Simulation summary

*MoOI2 → *MoOI + *I over Mo(321) | harmonic transition-state theory on rev-vdW-DF2 (remark: this method missed its lab check on barriers) | 300 °C reverse rate constant per site at unit coverages, log10(k/s⁻¹): 9.1